DFT results

breakdown of CCCCC already adsorbed on Al/Co-terminated CoAl(110) into CCC* and C2* by harmonic transition-state theory on RPBE//rev-vdW-DF2 (remark: the program warned about an electronic state) → log10(k_rev/s⁻¹) at 300 °C, per site at unit coverages 2.1
the reaction SiH3Cl* → SiH3* + Cl* on Cu(111) by harmonic transition-state theory on RPBE//rev-vdW-DF2 → log10(k_rev/s⁻¹) at 300 °C, per site at unit coverages 4.5, log₁₀ of the surface reaction probability per collision from the gas phase at 300 °C -11.5
the reaction AlH(CH3)2Cl* + Ti(CH3)Cl2* → Ti(CH3)2Cl2* + AlH(CH3)Cl* on Al-terminated γ-TiAl(110) by harmonic transition-state theory on optB88-vdW//rev-vdW-DF2 (remark: the same calculation in rev-vdW-DF2 missed its lab check on barriers; close to its periodic image, so may depend on the cell's size; a lower path, on which other bonds change too, may exist; the barrier may be far too high, as the path may not begin at the reactant's lowest pose; only an estimate, as no saddle converged) → log10(k_rev/s⁻¹) at 300 °C, per site at unit coverages 3.4
dissociation of adsorbed H2 into 2 H adatoms on Rh(111) with CH2CHCH2 preadsorbed at 2.0 nm⁻², in-plane cell area 1.01 nm² by harmonic transition-state theory on r²SCAN+rVV10//rev-vdW-DF2 (remark: the same calculation in rev-vdW-DF2 missed its lab check on clean surfaces' barriers; the slab's lower magnetic state isn't used) → log10(k_rev/s⁻¹) at 300 °C, per site at unit coverages 7.7, log10 of the reactive sticking probability at 300 °C, assuming no blocking by the layer 0.0
reaction Ru(C2H5)Cp(CO)2* + O* → Ru(cyclo[CCHCHCHCH])(C2H5)(CO)2* + OH* on Ru(0001) by harmonic transition-state theory on r²SCAN+rVV10//rev-vdW-DF2 (remark: the same calculation in rev-vdW-DF2 missed its lab check on barriers; a ligand is bound by another atom than usual) → log10(k_rev/s⁻¹) at 300 °C, per site at unit coverages -6.3
the reaction CHOH* → COH* + H* on Si-terminated tetragonal MoSi2(112) by harmonic transition-state theory on rev-vdW-DF2 (remark: this method missed its lab check on barriers) → log10(k_rev/s⁻¹) at 300 °C, per site at unit coverages 3.6
the reaction Ti(N(CH3)2)Cl2* → Ti(N(CH3)2)Cl* + Cl* on Al-terminated Al3Ti(110) by harmonic transition-state theory on optB88-vdW//rev-vdW-DF2 (remark: the same calculation in rev-vdW-DF2 missed its lab check on barriers; the program warned about an electronic state) → log10(k_rev/s⁻¹) at 300 °C, per site at unit coverages 11.3
cleavage of hydrogen from surface-bound CH3CHCHC, with CH2CHCHC and H both staying adsorbed, on tetragonal WSi2(112) terminated by silicon by harmonic transition-state theory on optB88-vdW//rev-vdW-DF2 (remark: the same calculation in rev-vdW-DF2 missed its lab check on barriers; the surface itself rearranges) → log10(k_rev/s⁻¹) at 300 °C, per site at unit coverages 1.0